Benchmark for D03 Ni3Sb

Lattice constant a. Calculations give 5.933 Å with GGA-PBE. Measurements give 6.066 Å (cubic) and 6.05 Å (cubic).